DFT results

SrMg2Pt (R3m), substitutional iron impurity at the platinum site (Fe_Pt), site fraction 1/8 by r²SCAN -> near-EF spin polarization -4.52 %, maximum local spin moment 3.026 μB
Mg2ZrNi9 (R-3m), substitutional hafnium impurity at the zirconium site (Hf_Zr), site fraction 1/4 by PBEsol (remark: doubtful) -> near-EF spin polarization -10.85 %, net spin magnetization integrated over the cell 5.503 μB, maximum local spin moment 0.178 μB